{"compound": "OH-terminated m-ZrO2(-111) (4.5 bridging OH nm⁻²)", "system": "Zr atom (bonded to 3 N and 2 C, and to 2 O of the surface) of intact adsorbed ZrCp(NMe2)3, coverage 0.75 × 10¹⁴ cm⁻²", "method": "HSE06 ΔSCF on r²SCAN+rVV10 geometries", "remark": "its lab check passed, but had no case like this; partly dissociated, with a bond stretched by over 18%; a bond of the surface opens; less sure for a transition metal in a compound", "Zr 3d5/2 chemical shift referenced to the substrate's own Zr 3d5/2 line [eV]": -0.40}